Ta2NbMoP4 (P3m1) / AM05 / electronic density of states near the Fermi level (within about 0.2 eV): 0.314 states/eV per atom
rhombohedral W$_3$Mo$_4$ (R3m) / PW91 / electronic density of states near the Fermi level (within about 0.2 eV): 0.550 states/eV per atom
rhombohedral CoNiSi$_4$ (R-3m) / LAK / electronic density of states near the Fermi level (within about 0.2 eV): 0.167 states/eV per atom
orthorhombic Au$_2$PbPSb (Amm2), uniaxial [010] strain of +1.2% / DFT-r2SCAN / electronic density of states near the Fermi level (within about 0.2 eV): 0.350 states/eV per atom
orthorhombic TiW$_3$ (Ama2) / DFT-PBEsol / electronic density of states near the Fermi level (within about 0.2 eV): 0.864 states/eV per atom
hexagonal TiNbSe$_4$ (P-6m2) / rev-vdW-DF2 / electronic density of states near the Fermi level (within about 0.2 eV): 0.723 states/eV per atom
tetragonal TiHfCN (P4/mmm), ε$_{biax}$ = +2.25% in the (001) plane / DFT-PBEsol / electronic density of states near the Fermi level (within about 0.2 eV): 0.304 states/eV per atom / Fermi velocity averaged over the Fermi surface: 6.535 10⁵ m/s
Ta2WPtSi4 (Pm) / DFT-r2SCAN / electronic density of states near the Fermi level (within about 0.2 eV): 0.539 states/eV per atom